Calculated properties

Q: What does PBEsol ΔSCF on r2SCAN+rVV10 geometries give for a Mo atom (in Cl3H3MoN2; bonded to N and 3 Cl, and to N of the surface) of the adsorbed product of the step N-MoCl4* + N2H4 → N-MoCl3(NHNH2)* + HCl (earlier: MoCl5 binds at N-H and loses Cl as HCl) on Si3N4(0001) (β phase, NH2: 6.0 nm⁻², NH: 6.0 nm⁻²) (coverage 0.67 per nm²) (remark: not checked against measurements; the product may have lower forms; about the mean of a spin-split line; functionals disagree widely; less sure for a transition metal in a compound)?
A: The core-level Mo 3d5/2 binding-energy shift (relative to Mo bonded to 6 C in gaseous hexacarbonylmolybdenum) is -1.21 eV.

Task: estimate the PBEsol ΔSCF on r2SCAN+rVV10 geometries result for a Mo atom (in C10H24MoN3; bonded to 3 N, and to O of the surface) of the adsorbed product of the step O-H* + Mo(NtBu)2(NMe2)2 → O-Mo(NtBu)2(NMe2)* + HNMe2 on OH-terminated α-cristobalite SiO2(101) bearing 4.9 single Si–OH groups per square nanometer (coverage 0.61 per nm²) (remark: not checked against measurements; the product may have lower forms; less sure for a transition metal in a compound).
Answer: core-level Mo 3d5/2 binding-energy shift (relative to Mo bonded to 4 N in gaseous Mo(NtBu)2(NMe2)2) 0.92 eV

Task: estimate the RPBE ΔSCF on r2SCAN+rVV10 geometries result for a Mo atom (in C5MoO5; bonded to 5 C and O, and to 2 Co of the surface) of reacted Mo(CO)6 (split into C5MoO5 (on Co) and CO (on Co)) on bare Co(0001) (coverage 1.19 per nm²) (remark: not checked against measurements; other products may be lower; less sure for a transition metal in a compound).
Answer: Mo 3d5/2 core-level shift vs. Mo bonded to 6 C in gaseous molybdenum hexacarbonyl (adsorbate-free surface work function added) -2.14 eV

Q: What does PBEsol ΔSCF on r2SCAN+rVV10 geometries give for a Mo atom (bonded to 6 F, and to Ti of the surface) of intact adsorbed MoF6 on TiN(111) with a mixed O/OH termination (O:OH = 2:1) filling all sites of the next N layer (coverage 1.08 per nm²) (remark: not checked against measurements; an idealized termination; may be in another magnetic state; a bond of the surface opens; less sure for a transition metal in a compound)?
A: The EB(Mo 3d5/2) + Φ(adsorbate-free surface) − EB(Mo 3d5/2 of Mo bonded to 6 F in gas-phase MoF6) is -9.76 eV.